Computed values

[GGA-PBEsol] polar Pca2₁ Hf₀.₅Zr₀.₅O₂ containing Sr on 6.25% of cation sites together with compensating O-site vacancies on 3.12% of O sites, (001)-oriented film at +2% epitaxial strain, biaxial, one Hf₁₅Zr₁₅Sr₂O₆₂ special quasirandom structure, uniform switching through the Pbcm phase, oxygen ions passing through the cation planes (remark: the same calculation in r2SCAN+rVV10 missed its lab check; real films switch at far lower fields): Ec,int from the path's maximum slope, forward direction = 16.7 MV/cm, Ec (intrinsic, max. path slope, backward) = 16.8 MV/cm
[harmonic transition-state theory on rev-vdW-DF2] SiI₃* dissociation into SiI₂* and I* on the Si-terminated C49-TiSi₂(021) surface (a < c < b) (remark: this method missed its lab check on barriers; the surface itself rearranges; an adsorbate has partly split; DFT didn't follow the whole path; the saddle is mainly another motion than the bond's breaking): log10(kf/s⁻¹) at 200 °C = 10.4, log10(kf/s⁻¹) at 300 °C = 10.8, log10(kf/s⁻¹) at 400 °C = 11.1
[RPBE] one tungsten adatom on a 1×1 commensurate silver overlayer two atomic layers thick on Mo(110) (remark: the same calculation in r2SCAN+rVV10 missed its lab check on metal adatoms; a lower site may have been missed; the adatom is metastable, as it's lower once it enters or rearranges the surface; the added element's arrangement is assumed): E_ads (vs. isolated atom, negative = bound) = -2.211 eV
[transition-state theory on r2SCAN+rVV10] a-GeSe, reaction Ge-Se + H2O → Ge-OH + H-Se of one molecule with one Ge-Se bond, for a representative 2.37 Å Ge–Se bond, attacked Ge coordinated by 2 Se and 2 Ge, leaving Se by 2 Ge, Ge–Se–Ge angle 107° (remark: not checked against measurements; a learned potential made the glass; other bonds change too; the highest of 2 saddles; no tunnelling or back reaction): log10 per-bond rate (s⁻¹, equilibrated with 1 bar of gas, 400 °C) = -6.7, log10 per-bond rate (s⁻¹, equilibrated with 1 bar of gas, 900 °C) = -1.9
[r2SCAN+rVV10 on rescaled r2SCAN geometries] CoSi (P213), Br trapped at a vacancy of Si, Br next to 7 Co and 6 Si, including the vacancy's formation, Br taken from HBr with release of H2, removed Si referred to the pure element (remark: not checked against measurements): solution energy without ZPE correction = 6.03 eV, solution energy including r2SCAN zero-point energy = 6.03 eV
[r2SCAN+rVV10] β-ZrF4(100) with one added ZrF4 unit, added Zr atom (originally bonded to 6 F) carrying 4 H (the surface has 4 F fewer), 1.54 nm² cell: atomic charge of Zr from Bader analysis = 2.54 e, total ligand charge by Bader partitioning = -1.99 e, outward relaxation of the Zr atom = -0.90 Å, minimum Zr-surface bond length = 2.13 Å, no. of Zr-surface bonds left = 3
[rev-vdW-DF2] adsorbate-free Cu(111), band of the C-O stretch of CO bonded to Mo (the lower in wavenumber of 2 such; 4 modes per cell) at the reacting site after the step Mo(CO)6 → Mo(CO)5* + CO*, in-plane cell area of 0.9 nm² (remark: the product may have lower forms): average length of the bonds undergoing the stretching vibration = 1.159 Å
[r2SCAN+rVV10] cation-substituted wurtzite AlN with 25 Mg and 25 Zr atoms per 100 cation sites and all dopants in every other cation layer perpendicular to the c axis, Al₂₄Mg₁₂Zr₁₂N₄₈ supercell, cell shape and volume relaxed to zero stress: volume/cation = 24.36 Å3, lattice constant ratio (c/a) = 1.563, mean u parameter = 0.3884
[r2SCAN on r2SCAN+rVV10 geometries] amorphous SnO2, one Ne atom, at one cell's lowest site, centred 1.88 Å from the nearest atom of the undisturbed glass, closest contact Ne to O 2.38 Å (remark: not checked against measurements; a learned potential made the glass): binding energy of the dissolved species in the host (free gas as zero, negative if bound) = 0.83 eV
[r2SCAN + T-matrix] zinc-blende Ge₀.₅Si₀.₅, Mn on the Ge site, neutral defect with 3 unpaired electrons, host modeled as ordered (remark: not checked against measurements; leaves out scattering by the defect's spin or reorientation; rough, as its electronic state depends on the k-points; the real, disordered material conducts heat much less well): lowest phonon resonance frequency (sharp or broad resonance) in the scattering phase shifts = 1.7 THz
[binary-encounter-Bethe (BEB) theory on G0W0 levels//ωB97X-D3(BJ)] gaseous PbOF, name: fluorooxolead (remark: not checked against measurements; too low, as an outer core shell is left out): total electron-impact ionization cross section Q_ion(12 eV) = 0.133 Å², total electron-impact ionization cross section Q_ion(15 eV) = 0.825 Å², total electron-impact ionization cross section Q_ion(20 eV) = 2.24 Å², total electron-impact ionization cross section Q_ion(30 eV) = 4.23 Å², total electron-impact ionization cross section Q_ion(50 eV) = 6.02 Å², total electron-impact ionization cross section Q_ion(70 eV) = 6.55 Å²
[LAK on r2SCAN geometries] amorphous In-Ga-Zn oxide (In:Ga:Zn = 1:4:1), O atom (bonded to 3 Ga; 2.99 Å from the defect) at an O vacancy holding one H (charge +1; as H on metal; the missing O was bonded to 1 In and 3 Ga; nearest metals Ga at 1.9 Å, Ga at 2.1 Å, Ga at 2.5 Å, In at 2.5 Å and Ga at 3.2 Å) (remark: such values missed their lab check; a learned potential made the glass): oxygen-17 quadrupolar coupling C_Q = 4.91 MHz
[LAK on r2SCAN geometries] amorphous In-Ga oxide (In:Ga = 1:2), O atom (bonded to 3 Ga; 2.70 Å from the defect) at an O vacancy (charge 0; the missing O was bonded to 1 In and 2 Ga; nearest metals In at 1.6 Å, Ga at 1.7 Å, Ga at 2.4 Å, Ga at 3.2 Å and Ga at 3.7 Å) (remark: such values missed their lab check; a learned potential made the glass): oxygen-17 quadrupolar coupling C_Q = 4.60 MHz
[r2SCAN on HSE06 geometries] monoclinic hafnium oxide, Sr on the Hf site complexed with Si on the Hf site, charge -1, spin 1/2, about C1 symmetry, nucleus: Hf with 7 O at 2.05 to 2.23 Å, 2.16 Å from the atom with the most spin (remark: this charge is never the stable one; the isotropic part lacks core polarization): isotropic component of the ¹⁷⁷Hf hyperfine tensor = -10.0 MHz, dipolar ¹⁷⁷Hf hyperfine coupling constant T (A∥ = a_iso + 2T) = -0.50 MHz
[HSE06 on r2SCAN geometries] amorphous Ga₂O₃, Ga atom (neighbours O at 1.90, 1.94, 1.96, 1.96 and 1.98 Å; nearest metal Ga at 2.88 Å; 2.7 Å from the defect) at an O vacancy (charge +2; the missing O was bonded to 4 Ga; nearest metals Ga at 2.0 Å, Ga at 2.1 Å, Ga at 2.5 Å, Ga at 2.7 Å and Ga at 3.1 Å) (remark: such values missed their lab check; a learned potential made the glass): ⁷¹Ga quadrupolar coupling constant C_Q = 18.5 MHz, quadrupolar asymmetry parameter ηQ = 0.03
[PW6B95-D3(BJ)//ωB97X-D3(BJ)] gas-phase formation of WO₂(CH₃S)Cl and HCl from WO₂Cl₂ and CH₃SH by protonolysis (remark: the same calculation in ωB97M-V missed its lab check on activation energies): singlet TS enthalpy relative to isolated reactants (T = 298 K) = 50.5 kJ/mol